Calculated properties

linear response in r2SCAN predicts that Y2Ni12P7 [P-6] has an electron-phonon coupling constant of 0.38.
r2SCAN+rVV10 predicts that Mg3Te2Se [Cc] has a r2SCAN phonon thermal conductivity in the a direction at 300 K from Boltzmann transport theory of 8.91 W m⁻¹ K⁻¹, a b-axis κl at T = 300 K obtained by solving the BTE with the r²SCAN functional of 7.84 W m⁻¹ K⁻¹, a κph ∥ c (300 K, BTE, r2SCAN) of 9.05 W m⁻¹ K⁻¹, a phonon MFP at 50% of cumulative κL at 300 K from the Boltzmann transport equation with r2SCAN of 123.3 nm, a r2SCAN-BTE orientationally averaged lattice thermal conductivity at 300 K in the isotopically pure limit of 8.91 W m⁻¹ K⁻¹ and a fractional four-phonon contribution to the inverse lifetime of heat-carrying phonons at 300 K from Boltzmann transport theory at the r2SCAN level of 15.2 %.
r2SCAN+rVV10 gives the (11-1) surface of silver carbonate (Ag2CO3) [No. 11] a γ_surf of 0.5 J m-2.
AMSET without the carriers' screening of phonons (r2SCAN's bands fitted to HSE06's, with spin-orbit coupling) gives tetraindium triselenide (In4Se3) [No. 58] an AMSET-calculated hole mobility μh at 600 K of 39 cm² V⁻¹ s⁻¹, a maximum p-type power factor at 600 K from AMSET of 3.6 μW/(cm K²), a Seebeck coefficient calculated with AMSET at 600 K and a hole concentration of 10¹⁹ cm⁻³ of 241 μV K⁻¹, a peak p-type ZT at 600 K with an assumed lattice thermal conductivity of 0.20, a hole mobility μh at 600 K along the second-highest-mobility axis (AMSET) of 23 cm² V⁻¹ s⁻¹ and a hole POP scattering rate at 600 K (undoped crystal) of 134.6 per ps.
HSE06 predicts that GaAlN2 [Pna21] has a calculated smallest direct gap of 4.40 eV, a ρ_calc of 4.76 g cm⁻³ and an energy relative to competing phases of 2 meV atom⁻¹.
PBEsol gives the (001) surface of Sc2Rh3Ge5 [No. 15] a work function of 4.4 eV.
r²SCAN predicts that the (100) surface of Zn2HfO4 [C2/m] has an E_vac − E_VBM of 6.3 eV.
phonons alone in PBEsol, with the spins held in order, at 300 K predicts that YFe10Si2 [No. 71] has a phonon-limited electron mean free path at 300 K of 3.5 nm and a ρph(300 K) of 58.29 micro-ohm cm.
HSE06 gives AgIn3As2Te2 [P-4m2] a magnetization M of 0.0 μ_B/atom.
r²SCAN gives Pr3Cu4Si4 [Immm] a R(58.4 nm) from TDDFT of 2.8 %, a R(30.4 nm) from TDDFT of 0.93 %, a TD-DFT optical penetration depth δp at λ = 58.4 nm of 16.1 nm, a TD-DFT optical penetration depth δp at λ = 30.4 nm of 28.2 nm and an α⁻¹(30.4 nm)/α⁻¹(58.4 nm) of 1.75.
HSE06+D3 gives AgCuInGaTe4 [No. 82] a calculated smallest direct gap of 1.27 eV, a bandgap calculated with spin–orbit coupling (SOC) of 1.03 eV, a ρ_calc of 6.18 g cm⁻³ and an energy relative to competing phases of 4 meV atom⁻¹.
r2SCAN+rVV10 predicts that the (11-23) surface of CdIn4P4Se [No. 160] (remark: may be polar) has a γ_surf of 0.9 J m-2.
HSE06 predicts that Cu2ZnSiTe4 [I-4] has an atomic volume of 27 Å³/atom.
r²SCAN predicts that V3Zn [No. 223] has a ρ_calc of 6.54 g cm⁻³, an energy relative to competing phases of 25 meV atom⁻¹ and a total DOS at the Fermi energy of 1.12 per eV per atom.
the Bethe-Salpeter equation (on r2SCAN's bands) predicts that CeMg(PO4)2 [No. 119] has a BSE binding energy of the lowest singlet exciton of 1.179 eV, an energy of the lowest singlet exciton relative to the lowest triplet of 98.7 meV, a lowest bright exciton oscillator strength for optimally polarised light of 0.5 per nm³, a total oscillator strength density of the lowest-lying bright exciton of 0.17 per nm³, an energy difference ΔE between the first non-dark singlet state and the lowest singlet state of 0.000 meV and a splitting between the lowest singlet and the lowest bright exciton of 0.000 meV.
PBEsol, from the optical spectrum predicts that Sc3Ge4 [Cmcm] (wavelength: 633, thickness: 10) has a Drude plasma frequency of 3.16 eV.
r²SCAN predicts that the (011) surface of Ti6TaRh5 [No. 71] has a work function of 3.6 eV.
r2SCAN+rVV10 predicts that the (105) surface of Y3Sb2Te [No. 71] has a γ_surf of 0.8 J m-2.
r²SCAN predicts that the (100) surface of CaHg5In2 [No. 139] has a work function of 3.8 eV.
HSE06 predicts that LiBO2 [I-42d] (temperature: 300) has a lattice part of the thermal conductivity parallel to c at 300 K (Boltzmann transport theory, HSE06 hybrid DFT) of 38.25 W m⁻¹ K⁻¹.
r2SCAN+rVV10 predicts that LiSb4Se7 [No. 164] has a signed spin polarisation of the current (majority +, minority −) of 0.00 %, a Fermi velocity (RMS average) of 3.03 10⁵ m/s, a lowest Drude plasma frequency in any crystal direction of 0.96 eV, a product of bulk resistivity and electron mean free path of 56.8 10⁻¹⁶ Ω m², a resistivity times electron mean free path along the axis where the product is smallest of 42.3 10⁻¹⁶ Ω m² and a (ρλ)_max (worst axis) of 180.8 10⁻¹⁶ Ω m².
r²SCAN gives Hf3TiC4 [No. 166] an average interband ε2 from 800 to 2500 nm of 24.9, a volume-normalized absorption cross-section of a small spherical particle in water, averaged over λ = 700–1350 nm of 6.6 μm² per μm³ and a volume-normalized absorption cross-section of a small spherical particle in water, averaged over λ = 400–700 nm of 15.0 μm² per μm³.
r2SCAN+U gives K2Cu3Ge4SiO14 [No. 2] a B0 of 64 GPa.
HSE06 predicts that praseodymium oxysulfide (Pr2O2S) [No. 164] (remark: 4f levels left out) has a calculated energy gap of 3.9 eV.
HSE06 predicts that tetragonal double perovskite barium holmium tantalate (remark: 4f levels left out) has a calculated smallest direct gap of 5.05 eV.
r²SCAN gives the (10-16) surface of Ca5Ta4O15 [No. 165] a γ_surf of 1.1 J m-2.
anisotropic Eliashberg theory in r2SCAN gives Ca3Cu4Si4 [No. 71] an anisotropic Eliashberg Tc (r2SCAN) of 0.1 K.
PBEsol, with the gap widened to HSE06's predicts that Cd4TeSe3 [No. 215] (carriers: electrons) has an electronic part of the relative permittivity after widening the bandgap to that of HSE06 of 6.4 and a static dielectric constant ε0 with a scissor correction to the HSE06 gap of 9.8.
r²SCAN gives Sc3PdGa3 [No. 63] (spin-orbit: if heavy) a logarithmic average phonon frequency ω_log of 11.3 meV, a clean-limit London penetration depth (r2SCAN, with any spin-orbit correction) of 94 nm, a ξ0 (clean limit, r2SCAN + any SOC correction) of 95 nm, a r2SCAN Fermi-surface spread of the superconducting gap Δk, including any spin-orbit correction of 59 % and an electron–phonon coupling constant times mean square phonon energy (r2SCAN, including any spin–orbit correction) of 156 meV².
G₀W₀@r2SCAN gives GaAl2N3 [Cmc21] a hole complexity factor (G0W0) of 1.9, a minimum directional hole effective mass (G₀W₀) of 0.47 m_0, a G0W0 hole effective mass along the heaviest direction of 2.98 m_0, an assured p-type complexity factor calculated with G0W0 of 1.9 and an assured G0W0 hole DOS effective mass of 1.64 m_0.
strained cells' stresses (r2SCAN) gives Sc2SeS2 [Immm] a longitudinal (P-wave) modulus fed into AMSET of 111 GPa.
a photodiode's simulation (drift-diffusion, with HSE06's gap and AMSET on r2SCAN's bands) predicts that bismuth selenochloride (BiSeCl) [No. 62] has a PD bandwidth of 0.55 GHz, an efficiency-bandwidth product of 0.55 GHz, a saturation photocurrent density of 104.2 A/cm² and a QE (λ = 355 nm) of 100 %.